[DFT-r2SCAN] Ba2PtInO6 (Fm-3m): minimum platinum–oxygen bond distance d_min = 1.99 Å, minimum indium–oxygen bond distance d_min = 2.13 Å, minimum barium–oxygen bond distance d_min = 2.91 Å